First-principles data

PET-OMat-S (machine-learned potential) run on hexagonal Co₆TiGe₃Si₃ [P6̄m2] finished: shear modulus (Hill average) = 114.3 GPa, Young's modulus (Hill average) = 284.3 GPa, elastic constant C11 = 314.8 GPa, elastic constant C12 = 93.80 GPa, elastic constant C13 = 103.6 GPa, elastic constant C33 = 454.8 GPa
PBE+D3(BJ) run on tetragonal WTaTe₈ [P422], uniaxial [001] strain of -1.5% finished: computed band gap = 0.00 eV
LDA run on tetragonal strontium aluminum niobate (Sr₂AlNbO₆) [P4/mmm], +0.8% biaxial strain parallel to (001) finished: volume = 11.8 Å³/atom
GGA-PBEsol run on tetragonal NdLaK₂O₄ [I4̄m2] finished: largest spin moment on one atom = 2.824 μB
rigid-ion Morse (force field) run on orthorhombic BST 50/50 (BaSrTi₂O₆) [Imm2], +1.2% biaxial strain parallel to (010) (remark: doubtful) finished: energy relative to the unstrained cell = 2.430 meV/atom, mean in-plane stress, positive in tension = 2.591 GPa
HSE06@PBE run on perovskite potassium metatantalate finished: computed band gap = 3.89 eV [measured: band gap 3.4 eV]
PBE+D3(BJ) run on trigonal Ga₃InTe₂Se₂ [P3m1] finished: lowest optical phonon at the zone centre (negative if imaginary) = 18.08 cm⁻¹
GGA-PBEsol run on monoclinic CuNa₄O₃ [Cc] finished: largest spin moment on one atom = 0.451 μB